Computed values

ordered Ga₀.₅Al₀.₅As₀.₅Sb₀.₅ (P3m1, No. 156) by MACE-MPA-0 (machine-learned potential) -> bulk modulus 59 GPa
ordered Nb₀.₅Ta₀.₅Al₂ (Imma, No. 74) by MACE-MPA-0 (machine-learned potential) -> bulk modulus 152 GPa
ordered Cd₀.₆Mg₀.₂Zn₀.₂Se₀.₂Te₀.₈ (C222, No. 21) by PET-OMat-S (machine-learned potential) -> bulk modulus 38 GPa
LaNbO₄ (lanthanum orthoniobate) (P2/c, No. 13), at the lattice parameters of YNbO₄ by MACE-MPA-0 (machine-learned potential) -> bulk modulus 204 GPa; vs measured: unstrained LaNbO4 (C2/c): bulk modulus 111 GPa